First-principles data

Within r2SCAN, L10 CdPd (r2SCAN structure) is found to have a Fermi velocity averaged over the Fermi surface of 12.4 ×10⁵ m/s. Pd5CdAs (P4/mmm) (r2SCAN structure) was studied in HSE06, where its Fermi velocity averaged over the Fermi surface equals 8.72 ×10⁵ m/s.